Calculated properties

a mean-field microkinetic model on r2SCAN+rVV10//rev-vdW-DF2 (worse than guessing on published processes) gives thermal ALD of ScSi on Sc/Si-terminated ScSi(010) (axes c < a < b) from Sc(N(CH3)2)3, then Si3H8 (doses: 10 Pa for 2 s then 100 Pa for 10 s, with 5 s purges) (remark: this model missed its lab check; the model has no silicide that is richer in Si; growth from the precursor alone may be false; the model has no sink for the precursor's carbon, so any that stays limits growth; saturation is unsure, as dense layers rebuild the surface; no growth of ScSi, with solid C favoured; that may be false, as this functional puts deposition too far uphill) a net Sc growth per cycle at 300 °C of 0.00 atoms/nm².